According to HSE06 hybrid DFT, S_Si + H near the HfO2/SiO2/Si0.75Ge0.25(001) interface, Si0.75Ge0.25 pseudomorphically strained to Si (2.5 Å into the Si0.75Ge0.25 from interface 1, the upper (001) face of Si0.75Ge0.25 against SiO2) (remark: one site in one model; includes a wider rearrangement of the stack; not checked against measurements) has an energy change upon passivation, with atoms supplied by or released as H2 molecules and the Fermi energy at the center of the Si0.75Ge0.25 bandgap (negative when exothermic) of -0.53 eV.
According to ωB97M-V/C-PCM//B3LYP-D4, the aqueous oxidation of the Si-Si bond of Si(OH)3-SiH2PH2 (a cluster model of phosphorus-doped silicon) by peracetic acid (3 further explicit waters, etchant at 1 mol/L, multistep oxidation) (remark: this method missed its lab check; the change with temperature is unreliable) has a log10 of the reaction rate per bond in 1/s from the Eyring equation at 80 °C with 1 M etchant of -1.2.
According to G0W0@ωB97X-D3(BJ)//ωB97X-D3(BJ), gaseous CoCl2Br (name: bromodichlorocobalt) (remark: not checked against measurements) has an ionization energy of occupied level 25, counted from the highest, degenerate levels grouped of 25.6 eV.
According to harmonic transition-state theory on RPBE//rev-vdW-DF2, the reaction Hf(N(CH3)2)Cp(NH)* → Hf(N(CH3)2)CpN* + H* on Hf/N-terminated HfN(100) (remark: the barrier may be too low, as DFT didn't follow the whole path) has a log10 k_fwd (s⁻¹) at 200 °C of -3.0, a log10 k_fwd (s⁻¹) at 300 °C of -0.2, a log10 k_fwd (s⁻¹) at 400 °C of 1.8 and a log10 of the reverse rate constant in s⁻¹ at 300 °C, per site at unit coverages of 1.4.